Simulation summary

Within r2SCAN meta-GGA, diffusion of the interstitial H along the Σ3 (111)[1-10] symmetric tilt grain boundary in rock-salt TiN (remark: not checked against measurements) is found to have a segregation energy relative to the same defect in bulk TiN (negative = favourable) of -1.41 eV.